SnPbScI7 (Cm) / GGA-PBEsol (remark: doubtful) / directionally averaged hole effective mass (harmonic mean): 1.162 mₑ
YInCu2O4 (P-6m2), 2/2 SL / GGA-PBEsol / directionally averaged hole effective mass (harmonic mean): 4.366 mₑ / polycrystalline shear modulus in the Voigt-Reuss-Hill approximation: 34.20 GPa / Young's modulus (Voigt–Reuss–Hill average): 94.34 GPa / Poisson's ratio (Hill): 0.379 / speed of sound (longitudinal, polycrystalline): 5.548 km/s / vt (polycrystal): 2.446 km/s